Task: estimate the DFT-r2SCAN result for VCoGe in P63/mmc (-2.4% isotropic strain within the (0001) plane).
Answer: softest optical mode frequency at q = 0 (negative if unstable) -103.8 cm^-1

Task: estimate the PET-OMat-S (machine-learned potential) result for ScNbRu4 in F-43m (cell parameters taken from ScNbCo4).
Answer: softest optical mode frequency at q = 0 (negative if unstable) -75.96 cm^-1

Task: estimate the PET-OMat-S (machine-learned potential) result for AgIn2Sn in P4mm.
Answer: softest optical mode frequency at q = 0 (negative if unstable) 22.79 cm^-1

Q: What does DFT-r2SCAN give for Mg3Y6Cu2Ni in Cmmm (-0.5% biaxial strain in the (010) plane)?
A: The softest optical mode frequency at q = 0 (negative if unstable) is 65.75 cm^-1.

Q: What does DFT-PBEsol give for LaBiAl2O6 in Imm2?
A: The softest optical mode frequency at q = 0 (negative if unstable) is 26.59 cm^-1, the mean electronic dielectric constant ε_∞ is 5.752 and the static refractive index n(0) averaged over directions is 2.398.

Q: What does PET-OMat-S (machine-learned potential) give for NaScOsH6 in F-43m (at 8 GPa)?
A: The softest optical mode frequency at q = 0 (negative if unstable) is 190.9 cm^-1.

Task: estimate the DFT-r2SCAN result for BaSrCa2P2O in I4mm.
Answer: softest optical mode frequency at q = 0 (negative if unstable) 81.86 cm^-1

Task: estimate the rVV10 result for NbHgI4 in C2/m.
Answer: softest optical mode frequency at q = 0 (negative if unstable) 26.16 cm^-1

Q: What does DFT-r2SCAN give for InGa3P4 in Pmm2?
A: The softest optical mode frequency at q = 0 (negative if unstable) is 75.21 cm^-1, the Tr(κ_L)/3 at 300 K is 48.73 W m-1 K-1 and the mean phonon thermal conductivity κ_ph at 300 K, excluding phonon-isotope scattering is 50.83 W m-1 K-1.

Task: estimate the PET-OMat-S (machine-learned potential) result for LaYCo in Immm (at 4 GPa).
Answer: softest optical mode frequency at q = 0 (negative if unstable) 31.79 cm^-1

Task: estimate the DFT-PBEsol result for Na2YBiTe4 in P2/m (-2% biaxial strain in the (100) plane).
Answer: softest optical mode frequency at q = 0 (negative if unstable) 33.61 cm^-1, mean electronic dielectric constant ε_∞ 10.32 and static refractive index n(0) averaged over directions 3.212

Q: What does DFT-r2SCAN give for Al4NAs3 in Amm2 (+3% isotropic strain within the (010) plane)?
A: The softest optical mode frequency at q = 0 (negative if unstable) is -164.6 cm^-1.

Task: estimate the non-SCC DFTB (tight binding) result for beta-cristobalite SiO2 in I-42d (+3% biaxial strain in the (110) plane).
Answer: softest optical mode frequency at q = 0 (negative if unstable) 118.0 cm^-1

Measurements on AlAsO4 (trigonal, P3121) find a refractive index of 1.596 (at 589.6 nm).
Q: What does DFT-PBEsol give for AlAsO4 in F-43m?
A: The softest optical mode frequency at q = 0 (negative if unstable) is -112.6 cm^-1, the mean electronic dielectric constant ε_∞ is 2.130, the static refractive index n(0) averaged over directions is 1.460 and the birefringence Δn (n_e − n_o) is 0.000.

Task: estimate the PET-MAD-S 1.6+D3(BJ) (machine-learned potential) result for InGaSTe in P-3m1 (-0.5% biaxial strain in the (0001) plane).
Answer: softest optical mode frequency at q = 0 (negative if unstable) 20.96 cm^-1

Q: What does HISS give for HfAu2 in P6/mmm (cell parameters taken from HfCu2)?
A: The softest optical mode frequency at q = 0 (negative if unstable) is 18.94 cm^-1.